hydroxylated anatase TiO2(001), with 4.7 terminal OH per nm², Mo atom (bonded to O and 4 Cl, and to O of the surface) of intact adsorbed MoOCl4, coverage 0.78 per nm²; HSE06 ΔSCF on r2SCAN+rVV10 geometries (remark: its lab check passed, but had no case like this; the real surface's full reconstruction is left out; its calibration, in a metal, may not carry over; less sure, as electrons probably drifted into a level that the hole pulls down; functionals disagree widely; less sure for a transition metal in a compound); Mo 3d5/2 binding energy (referenced to the vacuum level of the adsorbate-free surface, calibrated to one measured line): 239.55 eV
OH/H-terminated Si(100)-(2×1) (one of each per dimer, all OH on the same side of the dimer row), Mo atom (in C12H31MoN4; bonded to 4 N, and to O of the surface) of reacted Mo(NtBu)2(NMe2)2 (turned into C12H31MoN4 (with H from the slab, on O)), θ = 0.42 nm⁻²; r2SCAN ΔSCF on r2SCAN+rVV10 geometries (remark: its lab check passed, but had no case like this; the surface is metastable, as it has a lower form; its calibration, in a metal, may not carry over; other products may be lower; less sure, as electrons probably drifted into a level that the hole pulls down; less sure for a transition metal in a compound); Mo 3d5/2 binding energy (referenced to the vacuum level of the adsorbate-free surface, calibrated to one measured line): 235.02 eV
clean Mo(110) surface, surface Mo atom (bonded to 10 Mo, and to 2 C of the adsorbate; 0.1 Å above the adsorbate-free surface's top heavy atom; one of 4 alike) beside reacted Hf(MeCp)2Me(OMe) (rearranged), θ = 0.65 nm⁻²; RPBE ΔSCF on r2SCAN+rVV10 geometries (remark: its lab check passed, but had no case like this; other products may be lower); Mo 3d5/2 binding energy (referenced to the Fermi level, calibrated to one measured line): 227.69 eV; EB(Mo 3d5/2) − EB(substrate Mo 3d5/2): -0.21 eV
Ir(111) surface with a 1/4 ML (2×2) oxygen overlayer in fcc hollow sites, Mo atom (bonded to 5 Cl, and to O of the surface) of intact adsorbed MoCl5, θ = 0.98 nm⁻²; r2SCAN ΔSCF on r2SCAN+rVV10 geometries (remark: its lab check passed, but had no case like this; may be in another magnetic state; its calibration, in a metal, may not carry over; at best metastable, as a reacted form is lower; a bond of the surface opens; less sure for a transition metal in a compound); Mo 3d5/2 binding energy (referenced to the Fermi level, calibrated to one measured line): 229.40 eV
aminated monoclinic HfO2(001) with 3.8 × 10¹⁴ cm⁻² bridging NH2 and 3.8 × 10¹⁴ cm⁻² bridging OH, Mo atom (in F5Mo; bonded to 5 F, and to O of the surface) of reacted MoF6 (split into F5Mo (on O) and F (on Hf)), θ = 0.95 nm⁻²; HSE06 ΔSCF on r2SCAN+rVV10 geometries (remark: its lab check passed, but had no case like this; the surface is metastable, as it has a lower form; its calibration, in a metal, may not carry over; other products may be lower; less sure, as electrons probably drifted into a level that the hole pulls down; functionals disagree widely; less sure for a transition metal in a compound); Mo 3d5/2 binding energy (referenced to the vacuum level of the adsorbate-free surface, calibrated to one measured line): 239.65 eV
clean Si-Co-Si trilayer-terminated CoSi2(111), Mo atom (bonded to 5 Cl, and to Si and Co of the surface) of intact adsorbed MoCl5, θ = 0.91 nm⁻²; RPBE ΔSCF on r2SCAN+rVV10 geometries (remark: its lab check passed, but had no case like this; its calibration, in a metal, may not carry over; at best metastable, as a reacted form is lower; about the mean of a spin-split line; less sure for a transition metal in a compound); Mo 3d5/2 binding energy (referenced to the Fermi level, calibrated to one measured line): 228.22 eV
clean Rh(111) surface, Mo atom (in Cl3MoO; bonded to O and 3 Cl, and to 3 Rh of the surface) of the adsorbed product of the step MoOCl4 → MoOCl3* + Cl*, θ = 1.01 nm⁻²; RPBE ΔSCF on r2SCAN+rVV10 geometries (remark: its lab check passed, but had no case like this; its calibration, in a metal, may not carry over; the product may have lower forms; less sure for a transition metal in a compound); Mo 3d5/2 binding energy (referenced to the Fermi level, calibrated to one measured line): 229.17 eV